DFT results

We ran r2SCAN on TaPt3 in Pm-3m and found that its average energy of the filled Pt d states is -4.74 eV.
When TiCr2GeC2 in P63/mmc (double counting: fixed, bands: r2scan, kelvin: 600) is calculated with r2SCAN+DMFT at 600 K with a fixed double counting, the percentage of magnetic-ion-derived states at the poorer edge of the DMFT gap Eg, reported as 0 if Eg is zero or set by a wide band is 0.00 %.